DFT results

r2SCAN+rVV10 gives Nb3Rh2As2 [Pnma] an average volume per atom of 15.7 Å3/atom.